Simulation summary

KMgP (P4/nmm), -4.5% biaxial strain in the (110) plane
functional: GW (G0W0 from PBE)
calculated minimum direct band gap: 3.160 eV

Bi2InSbTe6, sheet, +0.5% biaxial strain in its plane
functional: HSE03
calculated minimum direct band gap: 1.140 eV